Calculated properties

- the third intermediate in the aqueous oxidation of the Ge-Si bond of Ge(OH)3-SiH3 (a cluster model of SiGe) by peracetic acid, 3 further explicit waters, etchant at 1 mol/L, multistep oxidation; at this point: with the bond broken and nothing in its place: ωB97M-V/SMD//B3LYP-D4 IAO atomic charge at the Ge centre 0.86 e, IAO atomic charge on the departing Si atom 1.01 e
- third transition state in the aqueous cleavage of the Ge-Si bond of Ge(OH)3-SiH3 (a cluster model of SiGe) by water, 3 further explicit waters, in pure water, associative path; at this point: 2 H transfers: ωB97M-V/SMD//B3LYP-D4 IAO atomic charge at the Ge centre 1.79 e, IAO atomic charge on the departing Si atom -0.20 e